According to PBEsol, HfO2: monoclinic HfO2 with 1 Ag, 2 N and 1 H added, and 3 O removed, structure 4b2573 has an E − E$_{start}$ of 0.04 eV.